FeCu2Al4(101) surface (I4/mmm, #139), thickness t = 3.8 Å
functional: DFT-HSE06
theoretical band gap: 0.0 eV

Sc2Zr2O7 (C2/m), (010) surface, 13.3 Å film
functional: DFT-PBEsol
surface energy: 1.1 J/m²

Fr2Tl3I5 (C2/m), neutral Tl vacancy (5-fold site), 30-atom cell, from the pure elements
functional: DFT-HSE06
remark: doubtful: it includes the strain energy of another functional's geometry
formation energy: 2.2 eV

Ca2Zn3InGa4 (P-4m2)
functional: MGGAC
density of states within about 0.4 eV of the Fermi level: 0.286 states/eV per atom

Pd6Au5In(001) surface (Immm, #71), thickness t = 12.5 Å
functional: DFT-HSE06
density of states within about 0.2 eV of the Fermi level: 0.268 states/eV per atom

Y2FeZnC (P4/mmm, #123), Cu replacing Fe, site fraction 1/6
functional: DFT-r2SCAN
density of states within about 0.4 eV of the Fermi level: 0.498 states/eV per atom

Ga5AlN6 (C222, #21), neutral Ga vacancy (site 1 of 3), 24 atoms/cell
functional: DFT-PBEsol
remark: doubtful: the cell, or its vacuum, may be too small for this result
net spin moment of the cell: 1 μB
largest spin moment on one atom: 0.371 μB

Li2CaGe (Fm-3m, #225), Zn replacing Li, site fraction 1/32
functional: DFT-HSE06
remark: doubtful
theoretical widest gap near the Fermi level: 0.229 eV
theoretical gap between filled and empty levels: 0.000 eV

MnAgAl2(110) surface (P4/mmm, #123), thickness t = 3.9 Å
functional: r²SCAN+SOC
largest spin moment on one atom: 3.777 μB
largest orbital moment on one atom, in size: 0.006 μB

Pb4Sn4S2TeSe5 (Pm, #6)
functional: PET-MAD-S 1.6 (machine-learned potential)
bulk modulus: 25 GPa

strontium hafnate (R-3, #148), neutral interstitial Hf, 30-atom simulation cell, with respect to the elemental phases
functional: WC
remark: doubtful: it includes the strain energy of another functional's geometry
formation energy: 3.5 eV

ZrTaN3 (Pnma, #62)
functional: GW (G0W0@r²SCAN)
theoretical widest gap near the Fermi level: 0.286 eV
theoretical gap between filled and empty levels: 0.286 eV

ZrRhNiIn (F-43m, #216), neutral Zr vacancy, 32 atoms/cell
functional: DFT (LDA)
density of states within about 0.4 eV of the Fermi level: 0.782 states/eV per atom

Ca2MgO3(11-20) surface (P-3m1, #164), thickness t = 4.9 Å
functional: DFT-PBEsol
theoretical band gap: 1.7 eV

InSn3Bi(100) surface (P2_1/m, #11), thickness t = 7.7 Å
functional: DFT-HSE06
remark: doubtful: it includes the strain energy of another functional's geometry
surface energy: 0.3 J/m²

BaCaCdSb2(100) surface (Cmc2_1, #36), thickness t = 9.4 Å
functional: DFT-PBEsol
surface energy: 0.7 J/m²

La2Ru2Ir2As3P (C2, #5)
functional: HISS
density of states within about 0.4 eV of the Fermi level: 0.309 states/eV per atom

MgMnIn4Se8 (R3m, #160)
functional: DFT-r2SCAN
remark: not the ground state
lattice constant a: 8.027 Å
lattice constant c: 19.47 Å

KO2Cl (Cmcm, #63), Te replacing Cl, site fraction 1/8
functional: optB86b-vdW
net spin moment of the cell: 1 μB
largest spin moment on one atom: 0.272 μB

Ba2HfSe4(100) surface (I4/mmm, #139), thickness t = 12.8 Å
functional: DFT-HSE06
surface energy: 0.4 J/m²

Si11C (P3m1), B substituting for C, 1 in 4
functional: DFT (LDA)
density of states within about 0.4 eV of the Fermi level: 0.086 states/eV per atom

Li3CeBi2 (C2/m, #12)
functional: DFT-PBEsol
lattice constant a: 8.052 Å
lattice constant b: 4.650 Å
lattice constant c: 7.370 Å
density: 6.967 g/cm³
mean distance to the nearest neighbour: 2.883 Å
mean distance from Ce to its 14 nearest neighbours: 3.522 Å

Hg4Se3Te (Pmn21), neutral Se-on-Te antisite, 32-atom cell
functional: rMS-RPBEl
theoretical gap between filled and empty levels: 0.000 eV

NaBaGaF6 (P312), neutral H interstitial, 27-atom cell
functional: HLE17
net spin moment of the cell: 1 μB